formula; space group; system; functional; remark; result
YbCo2; Fd-3m; substitutional Mn on the Co site (Mn_Co), sublattice concentration 1/16; r2SCAN meta-GGA; 4f moments left out; "mean density of states in a window of roughly ±0.4 eV centred on E_F 0.750 states/eV per atom; DOS spin polarization near E_F -66.01 %; net μ_spin per cell 23.57 Bohr magnetons; maximum spin magnetic moment on a single atom 3.394 Bohr magnetons"
Ba2AgIn3Sn4; P-4m2; neutral Ag-on-In antisite defect (Ag_In) (5-fold site), 30-atom simulation cell; DFT (PBEsol); -; mean density of states in a window of roughly ±0.4 eV centred on E_F 0.361 states/eV per atom
HfZrSe2Te2; P-3m1; Sb substituting for Se (next to 3 Hf), 1 in 16; r²SCAN+SOC; -; mean density of states in a window of roughly ±0.4 eV centred on E_F 0.186 states/eV per atom
Hf2Te3Se5; Pm; -; r²SCAN+SOC; -; "mean density of states in a window of roughly ±0.4 eV centred on E_F 0.139 states/eV per atom; alloy formation enthalpy from the P4/mcc parent compounds HfTe4 and HfSe4 -1.450 meV per atom"